PBEsol run on Rb₂Cu₂Cl₃Br₃ [Cm] finished: density of states within about 0.2 eV of the Fermi level = 0.658 states/eV per atom
LAK run on SnGeSe₄ [Cmmm] finished: density of states within about 0.2 eV of the Fermi level = 0.200 states/eV per atom
r²SCAN run on TaWC2 [P3m1], -2.4% uniaxial strain along [1-100] finished: density of states within about 0.2 eV of the Fermi level = 0.574 states/eV per atom, mean Fermi velocity = 3.483 10⁵ m/s, uniaxial stress, positive in tension = -2.175 GPa
PBE run on CaLaRu₂O₆ [Fm3̄m] finished: density of states within about 0.2 eV of the Fermi level = 0.553 states/eV per atom, spin polarisation near the Fermi level = -40.64 %, largest spin moment on one atom = 1.024 μB
PBEsol run on ZrTiSiGe [Pmm2], +1.5% uniaxial strain along [100] finished: density of states within about 0.2 eV of the Fermi level = 0.534 states/eV per atom, mean Fermi velocity = 3.610 10⁵ m/s, energy relative to the unstrained cell = 1.695 meV/atom, uniaxial stress, positive in tension = 2.218 GPa
r²SCAN run on hcp Cu finished: density of states within about 0.2 eV of the Fermi level = 0.299 states/eV per atom, mean Fermi velocity = 10.73 10⁵ m/s
PBEsol run on Ti₂GaSi [P6₃/mmc] finished: density of states within about 0.2 eV of the Fermi level = 0.578 states/eV per atom
r²SCAN run on CuAl₃ [C2/m] finished: density of states within about 0.2 eV of the Fermi level = 0.333 states/eV per atom, mean Fermi velocity = 11.44 10⁵ m/s, shear modulus (Hill average) = 45.67 GPa, Young's modulus (Hill average) = 119.7 GPa, Poisson's ratio (Hill average) = 0.310, longitudinal speed of sound in a polycrystal = 6.372 km/s